Simulation summary

Task: estimate the r²SCAN+rVV10 result for Rb3AcTh2Te6 [C2/m].
Answer: n(Th 5f) per atom summed over filled states 0.5, centre of gravity of the occupied Th 5f states with respect to the Fermi energy -2.75 eV, n(Te 5s) per atom summed over filled states 1.7, centre of gravity of the occupied Te 5s states with respect to the Fermi energy -11.82 eV, n(Te 5p) per atom summed over filled states 4.6 and centre of gravity of the occupied Te 5p states with respect to the Fermi energy -3.50 eV

Q: What does DFT (r2SCAN) give for RhBaGe2 [Cmcm, No. 63]?
A: The n(Ge 4p) per atom summed over filled states is 3.0 and the centre of gravity of the occupied Ge 4p states with respect to the Fermi energy is -2.60 eV.